the reaction RuO2* → RuO* + O* on Ru(0001) precovered with 3.9 O per nm², 1.02 nm² cell; rev-vdW-DF2 (remark: the layer rearranges into a higher form than its reference, and a lower one may exist); Ru-O distance in the transition state (breaking bond): 2.64 Å; magnitude of the transition state's imaginary frequency (rigid slab): 85 cm-1; net Bader charge on the adsorbate in the transition state: -1.19 e; zero-point correction to the forward barrier: -0.02 eV